First-principles data

According to rev-vdW-DF2, the reaction PH2* → PH* + H* on Si-terminated Mo3Si(110) (remark: this method missed its lab check) has an activation barrier from the adsorbed reactant of 0.25 eV. At the one-shot HSE06 on r2SCAN+rVV10 orbitals and geometries level, a free-standing (001) slab of tetragonal (P42/nmc) ZrO2 with 6 cation layers (indexed with a = 3.6 Å, b = 3.6 Å, c = 5.2 Å, coverage of 2 HF per 26 Å² on each surface) (remark: not checked against measurements; it may have no barrier to the lower form; sensitive to the arrangement of H; only metastable; the k-mesh can miss a band edge) shows an ionisation energy (mean of both faces) of 8.48 eV, an electron affinity (mean of both faces) of 2.77 eV and a calculated band gap (counting any surface states) of 5.70 eV. According to LC-ωPBE-D3(BJ)/SMD//B3LYP-D4, the aqueous cleavage of the Si-O bond of Si(OH)2-O in the ring Si(OH)2O(SiH2O)3 (a cluster model of SiO2) by water (helped by H3PO4) (3 extra explicit H2O, [etchant] = 1 M, associative pathway) (remark: this method missed its lab check; in ωB97M-V/SMD it lies below a neighboring minimum, so is no barrier from that side) has a Gibbs energy of the first transition state relative to the separated reactants (Si-O forms and H transfer, 25 °C) of 76.7 kJ/mol and a Gibbs energy of the second transition state relative to the separated reactants (H transfer, 25 °C) of 82.9 kJ/mol. According to optB88-vdW//r2SCAN+rVV10, MoO2Cl2 adsorbed on a full inhibitor layer of thiophene (bound by thiophene → C4H4S*; 2.6 per nm²) on clean Mo(110) (simulation cell cross-section 1.54 nm²) (remark: not checked against measurements) has a molecular adsorption energy (negative if bound) of -2.07 eV. According to r2SCAN+rVV10//rev-vdW-DF2, the decomposition of surface-bound CH3C(O)CHO to surface-bound CH3C(O)CO and hydrogen adatom on Cu(111) (remark: the same calculation in rev-vdW-DF2 missed its lab check) has an activation barrier from the adsorbed reactant of 1.13 eV and an energy of the transition state relative to the gas-phase reactant of -0.54 eV. At the DD-PBE0 on HSE06 geometries level, a N vacancy defect adjacent to a Fe atom occupying a Ga lattice site in wurtzite GaN (charge +2, spin 2, about Cs symmetry, nucleus: Ga with 4 N at 1.94 to 1.96 Å, 3.2 Å from the atom with the most spin, mean of 2 alike) (remark: the isotropic part lacks core polarization) shows an isotropic ⁶⁹Ga hyperfine coupling a of 13.5 MHz and an axial ⁶⁹Ga hyperfine coupling b (A∥ = a + 2b) of 1.40 MHz. According to one-shot HSE06 on r2SCAN+rVV10 orbitals and geometries, a substrate-free HfO2 film 4 cation layers thick, cut parallel to the (001) plane of the non-polar Pbcn crystal (indices in the a, b, c = 4.9, 5.7, 5.2 Å setting, adsorbate-free) (remark: not checked against measurements; the k-mesh can miss a band edge) has an electron affinity (from the bulk band edge, mean of both faces) of 1.85 eV. According to harmonic transition-state theory on r2SCAN+rVV10//rev-vdW-DF2, Si3H8* + F* → SiH3SiH2SiH2* + HF* on Ru/Si-terminated CsCl-type RuSi(110) (remark: the same calculation in rev-vdW-DF2 missed its lab check on barriers; an adsorbate has partly split) has a log10 of the backward rate constant in s⁻¹ (300 °C, per site at unit coverages) of 8.1. According to r2SCAN, a Cd atom occupying a Si lattice site in low quartz (SiO2) (energetically preferred configuration in each charge state) (remark: not checked against measurements) has a lowest principal value of the elastic dipole (positive if it expands the crystal) (charge -2, Fermi level at the valence band top) of 1.0 eV, a middle principal value of the elastic dipole (positive if it expands the crystal) (charge -2, Fermi level at the valence band top) of 3.2 eV and a highest principal value of the elastic dipole (positive if it expands the crystal) (charge -2, Fermi level at the valence band top) of 11.2 eV. At the B2GP-PLYP-D3(BJ)//ωB97X-D3(BJ) level, the reaction Ge(SiCl3)Cl3(g) + e⁻ → GeCl3⁻(g) + SiCl3(g) (remark: not checked against measurements) shows a thermochemical threshold energy at 0 K of -0.82 eV. According to r2SCAN-D4//ωB97X-D3(BJ), the gas-phase ligand exchange Cu(Me-amd) + Si2H6 → CuH + CH3NC(CH3)N(CH3)SiH2SiH3 (Me-amd: N,N'-dimethylacetamidinate) (remark: not checked against measurements) has a reaction enthalpy at 298 K of -8.6 kJ/mol. At the LAK level, Hf5Ge3 (space group No. 193) (r2SCAN-optimized geometry) shows a mean Fermi velocity of 4.61 ×10⁵ m/s. At the r2SCAN+rVV10 level, a 5-layer stack of MoS2 in AbA CaC AbA BaB AcA stacking (site letters run upward through the stack, cations lowercase and anions uppercase) shows a spacing between the facing atomic planes of layers 1 and 2 (from the bottom) of 3.101 Å, a spacing between the facing atomic planes of layers 2 and 3 (from the bottom) of 3.091 Å, a spacing between the facing atomic planes of layers 3 and 4 (from the bottom) of 3.110 Å and a spacing between the facing atomic planes of layers 4 and 5 (from the bottom) of 3.100 Å. According to optB88-vdW//rev-vdW-DF2, the reaction CCO* → CO* + C* on Co(0001) (remark: the same calculation in rev-vdW-DF2 missed its lab check) has an activation barrier from the adsorbed reactant of 0.72 eV. At the ωB97X-D3(BJ) level, gaseous HfCl2(NEt2) (name: dichloro(diethylamido)hafnium) shows a Hirshfeld charge on the Hf atom of 0.52 e, a least positive Hirshfeld charge on one Cl atom of -0.24 e, a most positive Hirshfeld charge on one Cl atom of -0.23 e, a Hirshfeld charge on the diethylamido ligand of -0.06 e, a Hirshfeld spin population on the Hf atom of 0.93 and a Hirshfeld spin population on each Cl atom of 0.02. At the DD-PBE0 on HSE06 geometries level, a C vacancy defect in 4H-SiC (4H polytype, charge +1, spin 1/2, on the quasi-cubic site of C, about Cs symmetry, nucleus: Si with 4 C at 1.88 to 1.89 Å, 5.1 Å from the atom with the most spin) shows a net spin on the atom (in its Voronoi cell) of 0.006 electrons. According to PBEsol + Kubo-Greenwood, random vacancies on the Ta sublattice of Ta2Si (space group No. 140) (Ta-site fraction 9%, overall site fraction 6.2/100, no phonons, direction-averaged) (remark: not checked against measurements; spin-orbit coupling, which is left out, would probably raise it) has a residual resistivity of 130 μΩ cm and a residual resistivity per defect concentration of 21 μΩ cm per % of sites. According to TASK on r2SCAN+rVV10 geometries, a ferroelectric Pca2_1 HfO2(001) film sandwiched between Mo-terminated MoN(0001) electrodes under short-circuit conditions (monodomain ferroelectric 8 cation layers thick, NiAs-phase MoN strained to be commensurate with it, sharp interfaces, zero of polarization at cubic fluorite) (remark: the same calculation in r2SCAN+rVV10 missed its lab check; the electrode is strained by up to 5.7%; includes any change in the interface's bonding) has a change in the electron barrier on polarization switching (pointing away from the electrode minus toward it) of -0.48 eV. At the HSE06 on r2SCAN geometries level, an O atom (bonded to 1 In and 2 Ga; 3.42 Å from the defect) at an O vacancy (charge +2; the missing O was bonded to 2 In and 1 Ga; nearest metals In at 2.4 Å, In at 2.5 Å, Ga at 3.0 Å, In at 3.2 Å and Ga at 3.4 Å) in amorphous In-Ga oxide (In:Ga = 3:1) (remark: such values missed their lab check; a learned potential made the glass; the sign means little, as η is near 1) shows a quadrupole coupling C_Q of ¹⁷O of 5.43 MHz. According to r2SCAN, an In atom (with a share of the trapped electrons; neighbours O at 2.17, 2.20, 2.21, 2.21 and 2.37 Å; nearest metal In at 2.87 Å; 4.89 Å from the defect) at interstitial H (charge -1; as a hydroxyl; nearest metals Zn at 2.5 Å, Zn at 2.6 Å, Zn at 2.7 Å, In at 2.8 Å and Zn at 3.0 Å) in amorphous In-Zn-O with In:Zn = 1:1 (remark: such values missed their lab check, which had only other elements; a learned potential made the glass; it may ionize in a larger cell; metals trap two of the electrons, and in HSE06 such forms are almost never as stable as charge +1; includes a lasting rearrangement of the glass) has a quadrupole coupling C_Q of ¹¹⁵In of 185 MHz and a field-gradient asymmetry η of 0.24. At the HSE06 on r2SCAN+rVV10 geometries level, Pca2₁ Hf0.5Zr0.5O2 with 3.12% Mg on cation sites, compensated by vacancies on 1.56% of O sites ((001) epitaxial film, -3% biaxial strain, alloy modeled by one Zr16Hf15MgO63 SQS, polarization reversal of 32 formula units along the lowest path found without constraints) shows a calculated band gap (at the transition state) of 5.34 eV. At the r2SCAN+rVV10//rev-vdW-DF2 level, Ru(PhEt)(chd) adsorbed on Ru(0001) (PhEt: ethylbenzene, chd: 1,3-cyclohexadiene) (remark: the same calculation in rev-vdW-DF2 missed its lab check) shows an adsorption energy (negative if bound) of -2.39 eV and a formation energy (against Ru(s), CH4(g) and H2(g)) of 14.28 eV. According to HSE06 + Boltzmann transport with a constant mean free path, HfI3 (space group No. 193) (r2SCAN-optimized geometry) (remark: not checked against measurements; without dispersion, so weakly bound layers or chains may lie too far apart; this method found a gap on its coarse mesh, which may be false) has a transverse orbital magnetoresistance Δρ/ρ (averaged over three axes, with field times mean free path at 100 T nm) of 0.74 %, a transverse orbital magnetoresistance Δρ/ρ (averaged over three axes, with field times mean free path at 1000 T nm) of 41 %, a longitudinal orbital magnetoresistance Δρ/ρ (averaged over three axes, with field times mean free path at 100 T nm) of 0.21 % and a longitudinal orbital magnetoresistance Δρ/ρ (averaged over three axes, with field times mean free path at 1000 T nm) of 14 %. According to r2SCAN molecular dynamics, one impact of a neutral 50 eV Ar atom on bare (100) face of Si with tilted dimers in p(2×2) periodicity (incidence ⊥ surface, top-layer Si 1.79 Å off the incident axis, another Si 0.84 Å off it at depth 1.4 Å, slab T = 0 K, depth from the top host atom (+ below, − above)) (remark: one trajectory, not a mean) has a distance from the projectile to its nearest atom (at 0.8 fs) of 3.77 Å, a distance from the projectile to its nearest atom (at 5 fs) of 3.21 Å, a distance from the projectile to its nearest atom (at 9.2 fs) of 2.70 Å, a distance from the projectile to its nearest atom (at 13.4 fs) of 2.28 Å, a distance from the projectile to its nearest atom (at 17.8 fs) of 2.00 Å and a distance from the projectile to its nearest atom (at 22.3 fs) of 1.79 Å.